Calculated properties

MnCl2(10-14), reaction Mn(CF3COO)2* → Mn vacancy + Mn(CF3COO)2(g) at a top Mn atom (originally bonded to 5 Cl), 1.58 nm² cell
functional: ωB97M-V//r2SCAN+rVV10
remark: not checked against measurements
desorption energy of the etching product: 3.08 eV

excess nitrogen atom in a-Ru₃₇Ta₃₇N₂₆, in one cell, at the highest saddle of the easiest endless path, with nearby atoms Ta 2.00, Ru 2.08, Ru 2.08, Ta 2.32, Ta 2.35 Å away, without zero-point energy
functional: r2SCAN meta-GGA
remark: not checked against measurements; exchange with the host's own atoms wasn't searched, and may be easier; for H in metallic glasses such barriers are mostly above the measured ones; a learned potential made the glass
permeability activation energy EΦ per atom referenced to N₂(g): 0.96 eV
activation barrier for diffusion: 2.41 eV